We ran r2SCAN+rVV10 on rescaled r2SCAN geometries on one P atom captured by the Al monovacancy in Mo₃Al in No. 223 (nearest neighbors of P: 12 Mo) (remark: not checked against measurements) and found that its interstitial P–vacancy binding energy without zero-point correction (positive = attractive) is 8.15 eV and its trapping energy of interstitial phosphorus at the vacancy (positive if trapping is favourable, including r2SCAN zero-point energy) is 8.19 eV.